First-principles data

[DFT-r2SCAN] intermetallic MnCoNi3Ga4 (P4/mmm): crystallographic density D_x = 8.13 g/cm³, decomposition energy (negative if stable) = 123 meV atom⁻¹, cohesive energy = 3.97 eV atom⁻¹, total density of states (TDOS) at E_F = 0.50 per eV per atom